Task: estimate the anisotropic Eliashberg theory in r2SCAN result for ScV2MoC3H [R3m, No. 160].
Answer: superconducting transition temperature from anisotropic Eliashberg theory in r2SCAN, including any correction for spin-orbit coupling 19.5 K

Q: What does anisotropic Eliashberg theory in r2SCAN give for rock-salt ScSe?
A: The superconducting transition temperature from anisotropic Eliashberg theory in r2SCAN, including any correction for spin-orbit coupling is 10.8 K.